## LiFeSn2O6 (C2/c, monoclinic)
DFT (PBEsol) results
remark: not the ground state
bulk modulus: 112 GPa

## InGeS3 (P-31m, trigonal)
PBEsol+D3(BJ) results
bulk modulus: 42 GPa

## TaMo3Ir8Co4 (Cm)
MACE-MPA-0 (machine-learned potential) results
bulk modulus: 318 GPa

## CaPdAgZn (R3m, rhombohedral)
PET-OMAD-S (machine-learned potential) results
bulk modulus: 53 GPa

## Hf6VZn5 (Cmmm, orthorhombic)
DFT (r2SCAN) results
remark: doubtful
bulk modulus: 123 GPa

## KTlSe3 (Cmc2_1, orthorhombic)
DFT (PBEsol) results
bulk modulus: 23 GPa

## SrCa2Au (P4mm)
PET-MAD-S 1.6 (machine-learned potential) results
bulk modulus: 26 GPa

## Ag2ZnSiS4 (Pmn2_1, orthorhombic)
PET-OMat-S+D3(BJ) (machine-learned potential) results
bulk modulus: 67 GPa

## Zn5Se2Te3 (Imm2)
Stillinger-Weber (force field) results
bulk modulus: 69 GPa

## Co2Pt7 (Fmmm, orthorhombic)
MACE-MPA-0 (machine-learned potential) results
bulk modulus: 256 GPa

## CsKS (P4/nmm)
DFT (PBEsol) results
bulk modulus: 18 GPa

## Hf5In (P4/mmm, tetragonal)
PET-OMat-S (machine-learned potential) results
bulk modulus: 88 GPa

## Ti2Mo2AlC3 (P3m1)
SevenNet-0 (machine-learned potential) results
bulk modulus: 181 GPa

## FePt2Ni8 (C2/m, monoclinic)
EAM (force field) results
bulk modulus: 187 GPa

## TaWNb2Si4P4 (I4mm, tetragonal)
PET-MAD-S 1.6 (machine-learned potential) results
bulk modulus: 167 GPa

## Fe3Co3Ni2 (Fmmm, orthorhombic)
EAM (force field) results
bulk modulus: 152 GPa